First-principles data

| Formula | Symmetry | System | Theory | Result |
|---|---|---|---|---|
| B2 MgSc | Pm-3m, #221 | neutral scandium antisite on the magnesium site, 32-atom supercell | r²SCAN | average outward relaxation of the first-neighbor shell around the defect 0.035 Å; maximum displacement of a host atom from its unrelaxed position 0.055 Å |
| CdZnS2 | P3m1, #156 | - | PBEsol | average volume per atom 21.9 Å3/atom |
| InGaNAs | Pm, #6 | - | PBE+D3(BJ) | mean density of states in a window of roughly ±0.4 eV centred on E_F 0.113 states/eV per atom |
| fcc Au | - | (110) surface, 13.0 Å thick layer | r²SCAN+SOC | mean density of states in a window of roughly ±0.2 eV centred on E_F 0.285 states/eV per atom |